DFT results

Task: estimate the r2SCAN molecular dynamics result for one impact of a neutral 25 eV H atom on reconstructed a-Al₂O₃ surface with F (polar angle 0°, aim 0.1 Å from highest Al, trajectory clearing F at 1.3 Å above the top by 0.84 Å and Al at the top by 0.10 Å, T_slab = 0 K) (remark: not checked against measurements; one trajectory, not a mean; a learned potential made the glass).
Answer: E_kin(reflected H) 22.01 eV, H energy retention on reflection 88.1 %, θ_out of reflected H w.r.t. the surface normal 43 ° and scattering angle θ of reflected hydrogen (from the direction of incidence) 137 °